First-principles data

Task: estimate the AM05 result for Mg2SnZnO4 [I4mm] (at 6 GPa).
Answer: mean electron mass 0.32 m_e